crystal; space group; system; experimental value; theory; remark; result
aluminum gallium oxide (AlGaO₃); R3c, #161; -; -; LDA; -; static k value 11.8
potassium iron telluride (KFeTe₂); C2/c, #15; -; -; HSE06; -; "calculated direct band gap 1.406 eV; maximum local spin moment 3.572 μ_B"
ordered Ge₂.₅Si₀.₅N₄; Pm, #6; +2.25% strain applied along the [010] axis; -; PBE; -; "cell length a 7.996 angstrom; lattice parameter b 3.148 angstrom; lattice constant c 8.015 angstrom; volumetric mass density 4.778 g/cc; mean nearest-neighbour (NN) spacing 1.826 angstrom; shortest Si nearest-neighbour distance 1.746 angstrom"
Mg₂Hg₂S₃Se; R3m, #160; -; -; MACE-MPA-0 (machine-learned potential); -; lowest ω_opt(Γ) (< 0 if imaginary) 21.82 cm^-1
HfV3O8; C222; -; -; PET-OMat-S (machine-learned potential); without LO-TO splitting; highest Γ-point phonon frequency 767 cm^-1
titanium niobium silicide (TiNbSi₂); Fm3̄m, #225; -; -; MACE-MPA-0 (machine-learned potential); -; lowest ω_opt(Γ) (< 0 if imaginary) 58.68 cm^-1
In4PAs3; R3m; +2.4% uniaxial strain along [11-20]; -; PBEsol; -; atomic volume 27.8 Å3/atom
CaCdBr4; P2/m; -1.5% uniaxial strain along [001]; -; GLLB-SC; -; calculated direct band gap 5.119 eV
NbSi5C3Ge3; P3m1; -; -; r²SCAN; -; density of states N(E) averaged over approximately EF ± 0.4 eV 0.257 states/eV per atom
CuInSe2; P-4m2; -1% biaxial strain in the (001) plane; -; WC; -; "ΔE vs. the undeformed cell 1.096 meV per atom; mean in-plane stress (negative in compression) -0.656 GPa"
PbHg4Se5; Imm2; -; -; LDA; -; atomic volume 29.8 Å3/atom
Al; Fm-3m; -; bulk modulus 75 GPa (pure, soft); PBE; -; bulk modulus 79 GPa
1T-TiTe₂; P3̄m1, #164; -; -; r²SCAN+rVV10; -; "density of states N(E) averaged over approximately EF ± 0.2 eV 0.395 states/eV per atom; average vF 4.075 10⁵ m/s"
W₃MoS₆Se₂; Imm2, #44; +2% (010) biaxial strain; -; PBE+D3(BJ); -; "cell length a 3.248 angstrom; lattice parameter b 24.50 angstrom; lattice constant c 5.618 angstrom; volumetric mass density 7.412 g/cc; mean nearest-neighbour (NN) spacing 2.439 angstrom; shortest S nearest-neighbour distance 2.412 angstrom"
rutile SnO₂; -; P = 8 GPa; SnO2 (tetragonal, P42/mnm) at ambient pressure: band gap 3.6 eV; r²SCAN; -; calculated direct band gap 1.925 eV
Ge₅C₇; Cm, #8; -; -; PET-MAD-S 1.6 (machine-learned potential); -; bulk modulus 148 GPa
Ge2CO6; C222; -; -; HSE06; -; calculated direct band gap 5.187 eV
barium strontium oxide (BaSr₂O₃); P3̄m1, #164; -; -; RPBE; -; lowest ω_opt(Γ) (< 0 if imaginary) 65.25 cm^-1
MgGeN2; R3m; -2% biaxial strain in the (0001) plane; -; LDA; doubtful; lowest ω_opt(Γ) (< 0 if imaginary) 154.4 cm^-1
manganese aluminum oxide (Mn₃Al₂O₆); Cm, #8; -; -; PBE+U; -; magnetic moment per atom 0.00 Bohr magnetons per atom
Li-Ag-Sn compound Li₂AgSn; Fm3̄m, #225; -; -; r²SCAN; -; "single-crystal elastic constant C44 44.84 GPa; ν (Hill average) 0.322"
Sn3SSe5; P3m1; -; -; PBE+D3(BJ); -; formation energy from the elements -0.40 eV/atom
MoSe2; -; sheet; -; HSE03; -; calculated direct band gap 1.897 eV
InGa3Se2S2; P3m1; -3% uniaxial strain along [1-100]; -; MACE-MPA-0+D3(BJ) (machine-learned potential); without LO-TO splitting; highest Γ-point phonon frequency 318 cm^-1